Formula & Symmetry & Functional & Smallest vertical energy difference, up to 5 eV, between the electron band and the next band near the conduction band edge in HSE06 [eV] \\
\hline
SnAs2O6 & P-31m & HSE06 & 2.15 \\
BaC$_2$ & P3$_1$21 & HSE06 & 0.80 \\
GeO$_5$S & C2/c & HSE06 & 2.61 \\
SrSi$_4$O$_9$ & Ima2 & HSE06 & 0.93 \\